Simulation summary

Task: estimate the r²SCAN+rVV10 result for ZrO2 (polar orthorhombic, No. 29) doped with In and Ta on 3.12% and 3.12% of the cation sites respectively (fully relaxed Zr30InTaO64 supercell, one special quasi-random structure).
Answer: εr^S (static, mean) 25.0, low-frequency dielectric constant along [100], the long axis, at constant strain 21.5, ε22(0), electronic plus ionic, at fixed strain 27.0 and clamped static relative permittivity along the polar axis c 26.7

Task: estimate the r²SCAN+rVV10 result for w-Al0.250Ga0.750N with a 180° domain wall on (10-10) (zigzag-type IDB*, one random solid-solution snapshot, N = 216 sites).
Answer: a-axis length of the single-domain crystal 3.157 Å and monodomain lattice parameter c 5.130 Å

Q: What does RPBE//rev-vdW-DF2 give for SiIOH* → OH* + SiI* on Si-terminated tetragonal MoSi2(112) (remark: not checked against measurements; the surface itself rearranges)?
A: The reaction energy with each species adsorbed separately is -0.35 eV.

Q: What does B2GP-PLYP-D3(BJ)//ωB97X-D3(BJ) give for the gas-phase dissociation InH2Ph → InHPh + H (remark: not checked against measurements)?
A: The BDE at 0 K is 2.96 eV.

Q: What does harmonic transition-state theory on r²SCAN+rVV10//rev-vdW-DF2 give for the reaction NbF* + H* → Nb* + HF* on Si-terminated NbSi2(10-12) (remark: the same calculation in rev-vdW-DF2 missed its lab check on barriers; only an estimate, as no saddle converged)?
A: The log10 of the site-normalized forward rate constant in s⁻¹ at unit coverages, 200 °C is -11.7, the log10 of the site-normalized forward rate constant in s⁻¹ at unit coverages, 300 °C is -7.0 and the log10 of the site-normalized forward rate constant in s⁻¹ at unit coverages, 400 °C is -3.6.

Q: What does RPBE give for an O vacancy near the interface of HfO2/SiO2 on Si(110) (0.3 Å into the amorphous SiO2 from interface 1, the upper (110) face of Si against SiO2, total charge 0, reaction: Si-Si + H2 → Si-H + H-Si) (remark: one path at one site in one model; not checked against measurements)?
A: The forward activation energy is 1.26 eV, the back-reaction barrier, Eb,rev is 2.09 eV and the ΔE = E_final − E_initial is -0.84 eV.

Task: estimate the B2GP-PLYP-D3(BJ)//ωB97X-D3(BJ) result for dissociative ionization of gaseous Fe(CO)3(OH2) to Fe(CO)3⁺ + H2O + 2e⁻ by electron impact (remark: not checked against measurements; spin-contaminated).
Answer: thermodynamic threshold energy at 0 K 7.62 eV

Q: What does r²SCAN+rVV10 give for HfCl4 adsorbed on a full inhibitor layer of acetylacetone (enol) (bound by Hacac → C5H7O2* + ½ H2; 2.7 per nm²), less one molecule per cell, on Co(0001) (clean surface) (cell footprint 1.47 nm²)?
A: The shortest hafnium–cobalt distance, from the molecule to the surface is 2.78 Å, the nearest-neighbour distance from the molecule's Hf to inhibitor O is 1.98 Å, the height of the precursor's Hf relative to the undisturbed layer's topmost non-H atom is -0.6 Å and the Q_Bader(adsorbate) is -0.30 e.

Q: What does ωB97M-V//PBE0-D3(BJ) give for the gas-phase reaction GeMe3(iBu) → GeHMe3 + Me2C=CH2 (remark: not checked against measurements)?
A: The ΔH_rxn at 298 K is 95.8 kJ/mol, the reaction free energy at 298 K and 1 bar is 48 kJ/mol, the reaction free energy at 500 K and 1 bar is 13 kJ/mol and the reaction free energy at 700 K and 1 bar is -21 kJ/mol.

Task: estimate the r²SCAN+rVV10 result for Pca2₁ Hf0.5Zr0.5O2 with 6.25% Al on cation sites, compensated by vacancies on 1.56% of O sites (epitaxial constraint: polar phase (001), biaxial strain +2%, orientation of lowest energy for this phase, 1 SQS, Hf15Zr15Al2O63).
Answer: ECN(O) 3.2 and mean bond distance of O to its bonded neighbours 2.117 Å

Q: What does transition-state theory on r²SCAN+rVV10 give for the reaction MoCl5 → MoCl4* + Cl* at a full inhibitor layer of phenol (bound by phenol → C6H5O* + ½ H2; 2.6 per nm²) on Mo(110) (clean surface) (supercell area 1.54 nm², p_gas = 10 Pa) (remark: not checked against measurements; each molecule is taken to wait as the bound ion; the adsorbed precursor is ionized, so this holds only at about one per cell; the product can fall back, so it assumes a further step that takes 1 s; with estimated vibrations)?
A: The log10 of the net turnover frequency in s⁻¹ at 250 °C, neglecting competing reactions is -5.0, the log10 of the net turnover frequency in s⁻¹ at 400 °C, neglecting competing reactions is -5.6 and the log10 of the net turnover frequency in s⁻¹ at 550 °C, neglecting competing reactions is -7.1.

Q: What does r²SCAN ΔSCF on r²SCAN+rVV10 geometries give for a surface Cl atom (bonded to Hf; level with the surface's top heavy atom; one of 3 alike) of chlorinated monoclinic HfO2(-111), with 2.3 terminal Cl and 6.9 bridging Cl per nm² (remark: its lab check passed, but had no case like this)?
A: The vacuum-referenced Cl 2p3/2 core-level binding energy calibrated against one experimental peak is 203.90 eV.

Q: What does ωB97M-V//ωB97X-D3(BJ) give for the gas-phase dissociative ionization e⁻ + HfCl3(NCO) → HfCl2(NCO)⁺ + Cl + 2 e⁻ (remark: not checked against measurements)?
A: The thermodynamic threshold energy at 0 K is 12.83 eV.

Task: estimate the LDA result for a parallel-stacked SnS2 (top)/ZrS2 (bottom) bilayer in the AbC AbC configuration (stacking written from the bottom layer up, anion sites capitalized, lattice mismatch fully accommodated by strain) (remark: not checked against measurements).
Answer: VBM relative to the vacuum level above -6.566 eV and CBM energy referenced to the top-surface vacuum level -5.687 eV

Q: What does HSE06 give for the vacancy–vacancy complex (V(Si)–V(C)) in 4H-silicon carbide (4H polytype, charge -1, spin 1/2, on the quasi-cubic site of C and the quasi-cubic site of Si, about Cs symmetry, nucleus: Si with 4 C at 1.84 to 1.90 Å, 1.84 Å from the atom with the most spin) (remark: the isotropic part lacks core polarization)?
A: The smallest-magnitude principal value of the ²⁹Si hyperfine tensor is 28.1 MHz, the median-magnitude eigenvalue of A(²⁹Si) is 29.1 MHz and the ²⁹Si HF tensor principal value Aii (largest in magnitude) is 31.0 MHz.

Q: What does PBE0-D3(BJ)//ωB97X-D3(BJ) give for the gas-phase dissociative ionization e⁻ + BMe2I → BMeI + CH3⁺ + 2 e⁻ (remark: not checked against measurements)?
A: The thermodynamic threshold energy at 0 K is 14.32 eV.

Task: estimate the r²SCAN-D4//ωB97X-D3(BJ) result for bond scission in a free BH(CO) molecule to form BH and CO (remark: not checked against measurements).
Answer: BDE at 0 K 2.84 eV

Task: estimate the HSE06 on r²SCAN geometries result for an O atom (bonded to 2 In and 1 Ga; 3.50 Å from the defect) at interstitial H (charge -1; as H on metal; nearest metals In at 1.9 Å, In at 2.0 Å, Ga at 2.6 Å, In at 2.9 Å and Ga at 3.4 Å) in amorphous indium-gallium oxide (1:1 In:Ga) (remark: such values missed their lab check; a learned potential made the glass; usually not the lowest form at this charge; includes a lasting rearrangement of the glass).
Answer: ¹⁷O NMR quadrupolar coupling parameter C_Q 4.16 MHz

Task: estimate the B2GP-PLYP-D3(BJ)//ωB97X-D3(BJ) result for gaseous Ta(SiH3)Cl4 (name: tetrachloro(silyl)tantalum) (remark: not checked against measurements).
Answer: IP_vert 9.48 eV, AIE (cation rearranges) 8.08 eV, vertical electron affinity (VEA) 1.82 eV, EA (adiabatic) 2.27 eV and VDE of the anion 2.68 eV

Q: What does ωB97X-D3(BJ) give for the gas-phase ligand exchange Cu(Me-amd) + SiH3N(CH3)2 → Cu(N(CH3)2) + SiH3N(C(CH3)(NCH3))(CH3) (Me-amd: N,N'-dimethylacetamidinate)?
A: The ΔSTS (298 K, 1 bar, singlet, step 1 of 2, vs. separated reactants) is -224.3 J/(mol K) and the zero-point energy contribution to the transition-state enthalpy relative to the separated reactants (singlet pathway, step 1 of 2) is 12.1 kJ/mol.

Q: What does PBE0-D3(BJ) give for the gas-phase reaction Ru(EtCp)Me(CO)2 + H2 → RuHMe(CO)2 + EtCpH (remark: not checked against measurements; the saddle lies below the separated products; oxidative addition wasn't searched)?
A: The single-step enthalpy barrier at 298 K from separated reactants is 209.2 kJ/mol and the entropic term ΔS‡ of the one-step barrier at 298 K and 1 bar, measured from separated reactants is -105 J/(mol K).

Task: estimate the ωB97M-V//r²SCAN+rVV10 with a CCSD(T) cluster correction result for the reaction O-H* + SiMe3(NMe2) → O-SiMe2(NMe2)* + CH4 (first ligand exchange) on hydroxylated (101) surface of α-cristobalite SiO2, 4.9 OH nm⁻², all single silanols (cell cross-section 1.63 nm² parallel to the surface) (remark: r2SCAN+rVV10 missed its lab check on barriers; a higher saddle may lie on the way).
Answer: activation energy from the adsorbed state 2.17 eV, ETS relative to separated reactants 1.23 eV and reverse barrier from the adsorbed products 3.25 eV

Q: What does HSE06 on r²SCAN geometries give for the recoil ejection of N from the surface of bare AlN(10-10) (kick 25° from the outward normal at a random open azimuth to the N atom, which has 3 N-Al bonds to the surface and is outermost, 0.93 nm² cell at 0 K) (remark: not checked against measurements)?
A: The rigid dissociation energy for loss of neutral N (no atoms relaxed) is 8.84 eV.

Q: What does optB88-vdW//rev-vdW-DF2 give for the reaction Ta(N(CH3)2)5(g) + 3 Al(CH3)3(g) → Al3Ta(s) + 5 CH3NCH2(g) + 2 C2H6(g) + 5 CH4(g) (remark: this method missed its lab check, putting depositions too far uphill)?
A: The reaction energy without zero-point or thermal corrections is 1.89 eV, the Gibbs free energy of reaction at 200 °C and 1 bar partial pressure of each gas is -3.05 eV, the Gibbs free energy of reaction at 300 °C and 1 bar partial pressure of each gas is -4.02 eV and the Gibbs free energy of reaction at 400 °C and 1 bar partial pressure of each gas is -4.96 eV.